AlBP2 (Pmn21) / r2SCAN meta-GGA / calculated VBM–CBM gap 0.85 eV
CdKRbTe₂ (I4̄m2) / HSE06 hybrid DFT / calculated VBM–CBM gap 1.31 eV